First-principles data

At the PBE0-D3(BJ) on r²SCAN+rVV10 geometries level, the reaction Si-O + CH3OH → Si-OCH3 + H-O of one molecule with one Si-O bond in Si₂₈B₆P₄O₇₅ glass (a borophosphosilicate with Si, B and P in the atomic proportions 14:3:2) (attack at the Si of one SiO4 unit, 1.62 Å bond taken as typical, leaving O shared by 2 Si with a bridging angle of 143°) (remark: the glass is a bond-switching model) shows a calculated HOMO–LUMO gap at Γ of the initial molecule-free cell of 7.73 eV, a calculated zone-centre energy gap of the cell before the neighbouring molecule reacts of 7.15 eV, a calculated electronic gap of the cell at k = 0 in the transition state (TS) of 7.78 eV and a calculated Γ-point band gap of the product supercell of 7.77 eV.
According to PBE0-D3(BJ) on r²SCAN+rVV10 geometries, the reaction Hf-O + HF → Hf-F + H-O of one molecule with one Hf-O bond in La₂Hf₂O₇ in non-crystalline form (single site picked for low TS energy, d(Hf–O) = 2.03 Å, attacked Hf coordination 6 O, leaving O coordination 1 Hf + 3 La, angles to the bond at that O = 87°, 95°, 96°) (remark: a learned potential made the glass) has a calculated HOMO–LUMO gap at Γ of the initial molecule-free cell of 6.05 eV.
According to PBE0-D3(BJ) on r²SCAN+rVV10 geometries, the reaction Ge-Se + H2O → Ge-OH + H-Se of one molecule with one Ge-Se bond in GeSe in non-crystalline form (for a single 2.43 Å bond selected for its low transition-state energy, attacked Ge coordinated by 2 Se and 2 Ge, leaving Se by 2 Ge, Ge–Se–Ge angle 94°) (remark: a learned potential made the glass) has a calculated HOMO–LUMO gap at Γ of the initial molecule-free cell of 1.99 eV, a calculated zone-centre energy gap of the cell before the neighbouring molecule reacts of 1.94 eV and a calculated Γ-point band gap of the product supercell of 1.91 eV.
At the PBE0-D3(BJ) on r²SCAN+rVV10 geometries level, the reaction La-O + HCl → La-Cl + H-O of one molecule with one La-O bond in LaAlO₃ in non-crystalline form (breaking one 2.28 Å bond, chosen for its low saddle-point energy, between an attacked La with 6 O ligands and a leaving O linking 3 La at 103° and 114° to the bond) (remark: a learned potential made the glass) shows a calculated HOMO–LUMO gap at Γ of the initial molecule-free cell of 6.04 eV.
According to r²SCAN+rVV10, the reaction Ta-N + HBr → Ta-Br + H-N of one molecule with one Ta-N bond in Ta₃N₅ in non-crystalline form (attack on Ta bonded to 6 N, cleaving one typical 2.18 Å bond to N that links 3 Ta, at 92° and 95° to that bond) (remark: a learned potential made the glass; the molecule falls apart with no barrier; the attacked bond doesn't fully break) has a calculated Γ-point band gap of the product supercell of 1.59 eV.